{"compound": "CH3N3O2Se", "space_group": "P-1", "method": "r2SCAN+D3(BJ)", "remark": "doubtful", "reciprocal of the direction-averaged inverse hole effective mass [m0]": 3.676}
{"compound": "UNaKCl6", "space_group": "Cm", "method": "HSE", "net magnetization [μB per atom]": 0.22}